DFT results

hexagonal lanthanum oxide, zirconium atom occupying a lanthanum lattice site (Zr_La), charge state 0, total spin 1/2, point group approx. Cs by r2SCAN on HSE06 geometries (remark: this charge is never the stable one) => net spin on all the La atoms 0.29 electrons, net spin on all the O atoms 0.41 electrons, net spin on all the Zr atoms 0.29 electrons
amorphous SiO₂ with one OH group per six Si atoms (Si₃₆O₇₅H₆ model), reaction Si-O + H2S → Si-SH + H-O of one molecule with one Si-O bond, in the activated complex for reaction at Si in 4-fold O coordination, cleaving a typical 1.59 Å bond to O that links 2 Si at an angle of 172° by r2SCAN+rVV10 (remark: the glass is a bond-switching model; the attacked bond doesn't fully break) => imaginary wavenumber with the rest of the glass held still 82 cm-1, distance from the attacked Si to the leaving O 1.81 Å, distance from the attacked Si to the molecule's S 2.50 Å, distance from the molecule's S to the transferred H 1.94 Å, distance from the leaving O to the transferred H 1.04 Å
Si₀.₅Ge₀.₅(100)-p(2×2) (clean, asymmetric-dimer model), surface Si atom (bonded to Si and 2 Ge, and to N of the adsorbate; 0.6 Å below the adsorbate-free surface's top heavy atom) beside intact adsorbed Hf(NMe2)4, surface concentration Γ = 0.82 nm⁻² by HSE06 ΔSCF on r2SCAN+rVV10 geometries (remark: its lab check passed, but had no case like this; one random arrangement of the alloy; a bond of the surface opens) => core-level Si 2p3/2 binding energy (from the vacuum level of the adsorbate-free surface, calibrated to one measured line) 104.62 eV, core-level Si 2p3/2 binding-energy shift (relative to the substrate's own line) 0.39 eV
amorphous InGaZnO4 with 6.9 OH per nm², band of the O-H stretch of weakly hydrogen-bonded OH bonded to two Zn (one mode per cell) at the reacting site after the step O-H* + O-AlCl2* → (O)2AlCl* + HCl (earlier: AlCl3 monomer binds at O-H and loses Cl as HCl), 1.2 nm² cell by r2SCAN+rVV10 (remark: not checked against measurements; one small patch, and a learned potential made the glass; other bonds also changed, which the equation doesn't show; the product may have lower forms) => infrared intensity (per cell, field normal to the surface) 82 km/mol
near-interface Ga dangling bond (three N neighbours) with an extra F, SiO₂ on GaN(1-100), d_int = 0.7 Å (in GaN, from interface #2) by DFT (r2SCAN) (remark: one site in one model; the site was built around H, so may be tight; a lower structure may be missing; not checked against measurements) => binding energy (positive if bound) relative to a free F atom (charge 0 before and after) 5.32 eV, binding energy (positive if bound) relative to a free F atom (Fermi level at the VBM of GaN) 3.08 eV, binding energy (positive if bound) relative to a free F atom (Fermi level at mid-gap of GaN) 4.26 eV, binding energy (positive if bound) relative to a free F atom (Fermi level at the CBM of GaN) 5.32 eV
Ge(100)-(2×1), with one OH and one H on each dimer, and every OH on the same side of the row, band of the N-C stretch of CH3 bonded to N (mixed with the C-C stretch of CH3 bonded to C; the lower in wavenumber of 2 such; one mode per cell) at the reacting site after the step O-H* + Hf(NEtMe)4 → O-Hf(NEtMe)3* + HNEtMe, 1.3 nm² cell by DFT (PBEsol) (remark: not checked against measurements; the product may have lower forms; rough, from few k-points) => infrared intensity (per cell, summed over both in-plane directions) 59 km/mol
cluster of 5 Co atoms on the bare (010) surface of α-MoO₃, adsorption only, no surface reaction by rev-vdW-DF2 (remark: the same calculation in r2SCAN+rVV10 missed its lab check; an atom lies within the surface; may include a change of the surface itself; the flat form isn't level) => energy of the heaped or upright form less the flat-lying form 0.37 eV
diniobium nitride (space group P-31m, trigonal), iridium interstitial migration by RPBE on r2SCAN geometries (remark: not checked against measurements; a lower, disordered structure isn't counted) => migration barrier (within the (001) plane) 0.70 eV, migration barrier (in all three dimensions) 1.66 eV, solution energy at the highest saddle (against bulk Ir) 6.44 eV
amorphous In-Ga oxide (In:Ga = 2:1), Ga atom (bonded to 5 O; 1.98 Å from the defect) at an O vacancy (charge +2; the missing O was bonded to 2 In and 1 Ga; nearest metals Ga at 2.0 Å, In at 2.2 Å, In at 2.6 Å, In at 3.0 Å and Ga at 3.4 Å) by DFT (r2SCAN) (remark: such values missed their lab check; a learned potential made the glass) => quadrupole coupling C_Q of ⁷¹Ga -21.5 MHz, field-gradient asymmetry η 0.50
a-InGaZnO (In:Ga:Zn = 3:2:1), Ga atom (bonded to 4 O at 1.80 to 1.89 Å), quenched sample no. 5, free of defects by HSE06 on r2SCAN geometries (remark: such values missed their lab check; a learned potential made the glass; the sign means little, as η is near 1) => quadrupole coupling C_Q of ⁷¹Ga -23.0 MHz
encounter complex for gas-phase conversion of MoHCl₃ and BH₃ into MoH₂Cl₂ and BH₂Cl by ligand exchange, spin triplet by ωB97X-D3(BJ) => B-Cl distance (bond that the reaction forms) 3.54 Å, B-Cl Mayer bond order (bond that the reaction forms) 0.00
aqueous cleavage of the Si-Si bond of SiH2(NH2)-SiH3 (a cluster model of silicon-rich nitride) by water, 3 additional explicit water molecules, pure water, associative pathway, not the lowest one found by PBE0-D3(BJ)/SMD//B3LYP-D4 (remark: this method missed its lab check) => Gibbs energy barrier at 25 °C (largest rise from the reactants or any minimum reached first) 74.2 kJ/mol
CaAu₂ (space group Imma, orthorhombic), J ∥ [100] on (001), single crystal, Fuchs-Sondheimer-type diffuse surfaces with p = 0 by r2SCAN + a Boltzmann size-effect model (remark: not checked against measurements; its bulk resistivity comes from a calculation that missed its lab check) => thin-film resistivity at 295 K (5 nm thick) 21.3 μΩ cm, thin-film resistivity at 295 K (10 nm thick) 15.8 μΩ cm, thin-film resistivity at 295 K (20 nm thick) 12.8 μΩ cm
polar orthorhombic (Pca21) HfO₂ with Al on 12.5% of the cation sites and Mo on 6.25% of the cation sites, all stresses relaxed to zero, one SQS model Hf₂₆Al₄Mo₂O₆₄, homogeneous (not domain-wall) switching with polar and spacer layers swapped by DFT (r2SCAN) (remark: the same calculation in r2SCAN+rVV10 missed its lab check; real films switch at far lower fields) => intrinsic coercive field from the path's steepest slope (forward) 14.2 MV/cm, intrinsic coercive field from the path's steepest slope (backward) 14.7 MV/cm
pristine Cu₂O(111), recoil ejection of O from the surface, O atom 1.14 Å below the topmost atom, with 4 O-Cu bonds to the surface, recoil along the outward surface normal, 1.24 nm² cell, 0 K by DFT (r2SCAN) (remark: on a coarse k-mesh that may miss the band edges) => calculated band gap of the slab (before the kick) 0.89 eV
gallium nitride, cadmium–calcium defect pair (Cd_Ga–Ca_Ga), charge +1, spin 3/2, about C1 symmetry, nucleus: Ga with 4 N at 1.92 to 1.96 Å, 1.96 Å from the atom with the most spin, the lower in isotropic coupling's size of 2 such by hybrid DFT (HSE06) (remark: a state with opposed spins is lower; the ground state is unsure; the isotropic part lacks core polarization) => isotropic ⁶⁹Ga hyperfine coupling a -32.7 MHz, axial ⁶⁹Ga hyperfine coupling b (A∥ = a + 2b) 0.56 MHz
(V_O + 2F) defect near the interface of amorphous SiO₂ with a MoS₂ monolayer, z = 1.8 Å into amorphous SiO₂, with z = 0 at interface 1 by r2SCAN+rVV10 (remark: one site in one model; includes a wider rearrangement of the stack; not checked against measurements) => binding energy (positive if bound) relative to 2 free F atoms (Fermi level at the VBM of monolayer MoS2) 11.70 eV
a-InGaZnO (In:Ga:Zn = 1:3:2), O atom (bonded to 2 Ga and 2 Zn; 2.98 Å from the defect) at an O vacancy holding one H (charge -1; as H on metal; the missing O was bonded to 2 Ga and 1 Zn; nearest metals Ga at 1.5 Å, Ga at 1.6 Å, Zn at 2.0 Å, Ga at 3.5 Å and Zn at 3.5 Å) by HSE06 on r2SCAN geometries (remark: such values missed their lab check; a learned potential made the glass; metals trap two of the electrons, and in HSE06 such forms are almost never as stable as charge +1) => quadrupole coupling C_Q of ¹⁷O -3.23 MHz
an extra Co atom in amorphous Y2O3, charge 0, mean over cells by DFT (r2SCAN) (remark: a learned potential made the glass) => Bader charge of Co (at the transition state of migration) 0.14 e, net spin moment (at the transition state of migration) 1 μB, distance from Co to its nearest atom (at the transition state of migration) 1.81 Å, strain energy of the glass (at the transition state of migration) -0.60 eV
a-InGaZnO (In:Ga:Zn = 1:4:1), O atom (of those within 4 Å) whose 1s level changes most at an O vacancy (charge 0) by DFT (r2SCAN) (remark: such values missed their lab check; a learned potential made the glass; some sites may ionize in a larger cell; some sites include a lasting rearrangement of the glass) => size of the quadrupole coupling C_Q of ¹⁷O (mean over the 3 sites where it's bonded to 1 In, 1 Ga and 1 Zn) 5.11 MHz
decomposition of chemisorbed or physisorbed SiH₂Cl to surface-bound SiH₂ and Cl on Si/Ti-terminated Ti₅Si₃(0001) by r2SCAN+rVV10//rev-vdW-DF2 (remark: not checked against measurements; run without spin, with rev-vdW-DF2's change with spin added; the program warned about an electronic state) => reaction energy (each species adsorbed separately) -1.09 eV
single free layer of graphene, one impact of a neutral 50 eV Ar atom, incident along the surface normal, impact point 0.1 Å from the centre of the widest gap among the topmost atoms, path 1.32 Å from one top C and 1.36 Å from another top C, substrate at 0 K, snapshot at maximum force on the projectile by r2SCAN+rVV10 on r2SCAN geometries (remark: not checked against measurements; one trajectory, not a mean) => potential energy (relative to the slab at rest and the projectile far away) 21.10 eV
polar orthorhombic ZrO₂ (space group 29) with cation-site Ho at 12.5% and compensating O vacancies on 3.12% of the O sublattice, 0 GPa, Zr₂₈Ho₄O₆₂ quasirandom supercell, single configuration by DFT (LDA) (remark: a more distorted form of the stress-free polar phase is lower) => mean static permittivity (at fixed strain) 27.0, static permittivity along the long axis a (at fixed strain) 20.5, static permittivity along b (at fixed strain) 25.5, static permittivity along the polar axis c (at fixed strain) 34.9
CCHCHCHC bound to the Si-terminated (210) face of TiSi (unit cell with b < c < a) by rev-vdW-DF2 => shortest bond from adsorbate C to surface Si 1.84 Å, shortest bond from adsorbate C to surface Ti 1.96 Å, longest C-C bond length within the adsorbate 1.42 Å, longest C-H bond length within the adsorbate 1.10 Å
polar o-phase (Pca21) ZrO₂ containing uncompensated O vacancies at a site concentration of 3.12%, biaxially strained (0%) (111) film, Zr₃₂O₆₂ cell, single-domain reversal with the polar and non-polar spacer layers swapping roles by HSE06 on r2SCAN+rVV10 geometries (remark: not checked against measurements) => switching barrier 41.6 meV per formula unit
reaction Ru(acac)2(CO)2* → Ru(CH3C(O)CC(CH3)O)(acac)(CO)2* + H* on Al-terminated RuAl(100) precovered with 4.3 C2H5 per nm², 1.61 nm² cell, acac: acetylacetonate by harmonic transition-state theory on RPBE//rev-vdW-DF2 (remark: any barrier to entering the layer is left out; may be too fast, as any rise to the separated fragments isn't counted) => log10 of the reaction probability per collision from the gas (300 °C, if the layer doesn't block it) -37.9
zinc oxide, iron interstitial (Feᵢ), charge state +2, 4 unpaired electrons, free-carrier scattering neglected, directionally averaged by PBEsol (partly with r2SCAN force constants) + T-matrix and Boltzmann transport (remark: the same calculation in r2SCAN missed its lab check on dopants that give free carriers; the defect's scattering is probably a little low; leaves out scattering by the defect's spin or reorientation; sensitive to a small gap between the defect's levels) => lattice thermal conductivity at 300 K (1e17 defects/cm³) 46.3 W/(m K), lattice thermal conductivity at 300 K (1e18 defects/cm³) 45.7 W/(m K), lattice thermal conductivity at 300 K (1e19 defects/cm³) 41.7 W/(m K), lattice thermal conductivity at 300 K (1e20 defects/cm³) 26.8 W/(m K), lattice thermal conductivity at 300 K (1e21 defects/cm³) 10.4 W/(m K)
In-Zn-O in the amorphous phase (In:Zn at. ratio 2:1), O atom (neighbours Zn at 1.92 Å (which has 5 O), Zn at 1.94 Å (4 O), In at 2.15 Å (4 O); 3.05 Å from the defect) at an O vacancy holding one H (charge +1; as H on metal; the missing O was bonded to 3 In; nearest metals In at 1.7 Å, In at 2.0 Å, In at 3.3 Å, Zn at 3.5 Å and In at 3.6 Å) by LAK on r2SCAN geometries (remark: such values missed their lab check; a learned potential made the glass; includes a lasting rearrangement of the glass) => quadrupole coupling C_Q of ¹⁷O 3.18 MHz, field-gradient asymmetry η 0.25
tungsten disilicide (space group I4/mmm, tetragonal), potassium atom occupying a tungsten lattice site (K_W), chemical potentials bounded by the elemental phases or spontaneous vacancy formation, competing compounds not considered by DFT (r2SCAN) (remark: not checked against measurements; may not be converged with the cell's size) => solution energy (W-rich, K from bulk K) 8.39 eV, solution energy (Si-rich, K from bulk K) 7.45 eV
hydroxylated anatase TiO₂(001) slab with 4.7 terminally bound OH per nm² of surface, surface Ti atom (bonded to 6 O; 1.4 Å below the adsorbate-free surface's top heavy atom) beside reacted XeF2 (split into Xe (with no bond to the surface) and 2 × F (on Ti)), surface concentration Γ = 0.78 nm⁻² by HSE06 ΔSCF on r2SCAN+rVV10 geometries (remark: its lab check passed, but had no case like this; the real surface's full reconstruction is left out; other products may be lower; less sure for a transition metal in a compound) => core-level Ti 2p3/2 binding-energy shift (relative to the substrate's own line) -0.33 eV
bare InAs(110) surface, C atom (in C2H6Al; bonded to 3 H and Al; C-Al 1.98 Å) of the adsorbed product of the step AlMe3 → AlMe2* + Me*, surface concentration Γ = 0.64 nm⁻² by r2SCAN ΔSCF on r2SCAN+rVV10 geometries (remark: not checked against measurements; the product may have lower forms) => core-level C 1s binding-energy shift (relative to C bonded to 3 H and Al in gaseous AlMe3) -1.12 eV, initial-state part of the C 1s shift (relative to C bonded to 3 H and Al in gaseous AlMe3) 1.02 eV, final-state (screening) part of the C 1s shift (relative to C bonded to 3 H and Al in gaseous AlMe3) -2.14 eV
H in place of one Al atom 4.0 Å below the Al-terminated Al3Ti(110) surface, H sits at the side of the vacancy, whose formation is included by rev-vdW-DF2 (remark: this method missed its lab check on pure metals) => substitution energy (H taken from gaseous ½ H2, Al returned to solid Al) 1.96 eV